Computed values

Compound  Symmetry  Case  Theory  Remark  Result
fluorine incorporated in place of oxygen in an amorphous In-Ga-O network (In-to-Ga ratio of 1 to 5)  -  relative to half a molecule each of F₂ and O₂, electron chemical potential at the CBM, O site originally bonded to Ga at 1.84, 1.84 and 1.92 Å  r²SCAN  a learned potential made the glass; not checked against measurements; one site in one model  E_f (q = +1) 0.46 eV; E_f (q = -1) 1.29 eV
association complex formed by HfF₄ and Zn(C₂H₅)₂ in the gas phase before they exchange ligands to yield Hf(C₂H₅)F₃ and Zn(C₂H₅)F  -  singlet state  ωB97X-D3(BJ)  -  entropy relative to the separated reactants at 298 K and 1 bar -161.1 J/(mol K); Hirshfeld partial charge summed over the first reactant's atoms -0.21 e
diamond (C)  -  interstitial Al (Alᵢ), q = +2, S = 1/2, n_def = 1 × 10²⁰ cm⁻³, no scattering by free electrons or holes  HSE06 (partly with r2SCAN force constants) + T-matrix and Boltzmann transport  the same calculation in r2SCAN missed its lab check on dopants that give free carriers; leaves out scattering by the defect's spin or reorientation; from a small supercell, whose images affect the defect strongly  average inverse relaxation time for phonon-defect scattering at 4 THz 0.79 ns⁻¹; average inverse relaxation time for phonon-defect scattering at 6 THz 5.5 ns⁻¹; average inverse relaxation time for phonon-defect scattering at 8 THz 39 ns⁻¹; average inverse relaxation time for phonon-defect scattering at 12 THz 250 ns⁻¹; average inverse relaxation time for phonon-defect scattering at 16 THz 180 ns⁻¹; average inverse relaxation time for phonon-defect scattering at 24 THz 190 ns⁻¹
Zr₃Al  Pm3̄m  Al-rich by 0.2 at.%  RPBE + transition-state theory with r2SCAN vibrations  the same calculation in r2SCAN missed its lab check on diffusion in compounds; leaves out a mechanism that could be faster; a lower path may exist  activation energy for net-transport (non-tracer) diffusion of whole formula units at 300 °C 2.69 eV; log10[D_f.u. (cm² s⁻¹)] for net mass transport of complete formula units, not tracer diffusion, at 100 °C -39.1; log10[D_f.u. (cm² s⁻¹)] for net mass transport of complete formula units, not tracer diffusion, at 300 °C -26.4; log10[D_f.u. (cm² s⁻¹)] for net mass transport of complete formula units, not tracer diffusion, at 400 °C -22.9
amorphous In-Ga-Zn oxide (In:Ga:Zn = 2:1:2)  -  O atom (bonded to 2 In and 1 Zn at 1.88 to 2.15 Å), defect-free, quenched sample 1  r2SCAN with semicore states  such values missed their lab check; a learned potential made the glass  ¹⁷O quadrupole coupling constant (C_Q) 5.72 MHz
amorphous InGaZnO4 (cooled at 3 K/ps)  -  O atom (bonded to 1 In and 2 Zn; to 1 In and 3 Zn without the defect; 3.57 Å from the defect) at interstitial H (charge -1; as a hydroxyl; nearest metals Ga at 2.3 Å, Zn at 2.5 Å, Zn at 2.6 Å, In at 3.0 Å and Zn at 3.1 Å)  LAK on r2SCAN geometries  such values missed their lab check; a learned potential made the glass; it may ionize in a larger cell; metals trap two of the electrons, and in HSE06 such forms are almost never as stable as charge +1  ¹⁷O quadrupole coupling constant (C_Q) 2.92 MHz
Ir(111)-(2×2)-O (θ = 1/4, fcc sites)  -  surface Ir atom (bonded to H and 9 Ir; 1.2 Å below the adsorbate-free surface's top heavy atom) beside reacted pyridine (split into C5H4N (on Ir and O) and H (on Ir)), surface concentration Γ = 0.98 nm⁻²  r2SCAN+rVV10  other products may be lower  iridium–hydrogen bond length 1.59 Å; minimum Ir–Ir bond length 2.65 Å; largest bond length d(Ir–Ir) 2.77 Å
gas-phase reaction Fe(allyl)2 → Fe(allyl) + allyl  -  -  a collision-limit estimate on ωB97M(2)//PBE0-D3(BJ)  not checked against measurements; far from the other functionals; a ground state's spin is unsure  log10 of an upper bound on the high-pressure rate constant in s⁻¹ at 200 °C -22.1; log10 of an upper bound on the high-pressure rate constant in s⁻¹ at 300 °C -14.8; log10 of an upper bound on the high-pressure rate constant in s⁻¹ at 400 °C -9.6
MgCl2(10-14)  -  reaction Mg(acnac)* + Cl* → Mg vacancy + MgCl(acnac)(g) (acnac = 4-iminopent-2-en-2-olate) at a top Mg atom (originally bonded to 5 Cl), 1.56 nm² cell  rev-vdW-DF2//r2SCAN+rVV10  not checked against measurements  energy required for desorption of the etch product 2.55 eV
3C-GaP  -  Ga vacancy (V_Ga), charge -1, spin 1, about C3v symmetry, nucleus: Ga with 4 P at 2.36 to 2.39 Å, 2.36 Å from the atom with the most spin, mean of 6 alike  r2SCAN on HSE06 geometries  the isotropic part lacks core polarization; in a test radical the isotropic part was over 25% off the all-electron value  A_iso(⁶⁹Ga) -9.58 MHz; dipolar hyperfine coupling T(⁶⁹Ga) (A∥ = A_iso + 2T) 2.63 MHz
loss of Cl⁻ from GeCl₃(O₂CH) on gas-phase electron attachment to leave neutral GeCl₂(O₂CH)  -  -  ωB97M-V//ωB97X-D3(BJ)  not checked against measurements  thermodynamic energy threshold E_thr at 0 K 0.19 eV
low quartz (SiO₂)  -  interstitial Cu (Cuᵢ), charge 0, spin 1/2, about C2 symmetry, nucleus: O with 2 Si at 1.63 to 1.64 Å and 1 Cu at 2.15 Å, 2.15 Å from the atom with the most spin, mean of 2 alike  HSE  this charge is never the stable one  ¹⁷O isotropic hyperfine coupling constant -22.2 MHz; ¹⁷O anisotropic hfi parameter (A∥ − a)/2 -1.78 MHz; e²qQ/h for ¹⁷O -5.12 MHz; nuclear quadrupole coupling asymmetry η 0.64; net unpaired spin inside the atomic Voronoi polyhedron 0.016 electrons; integrated s spin density inside the atomic PAW sphere 0.002 electrons